Nb₈BaO₁₄ [Pbam]
functional: r²SCAN
ΔE_f: -2.78 eV per atom

ordered Sn₀.₅Si₀.₅O₂ [I4₁/amd]
functional: r²SCAN
ΔE_f: -2.29 eV per atom

Ir₂FeW [Cmcm]
functional: r²SCAN
ΔE_f: -0.23 eV per atom

Ga₃Au₃Zr₂Cs [P6̄m2]
functional: r²SCAN+rVV10
ΔE_f: -0.54 eV per atom

Ni3InAs [P-6m2]
functional: r²SCAN
ΔE_f: -0.18 eV per atom

AgBaLiSiO₄ [I4̄]
functional: r²SCAN
ΔE_f: -2.44 eV per atom

Sr₂SiAs₂TeO₁₂ [C2/m]
functional: HSE06
ΔE_f: -1.98 eV per atom

Sn₅Ga₁₉SbO₄₀ [Cm]
functional: r²SCANh
ΔE_f: -1.99 eV per atom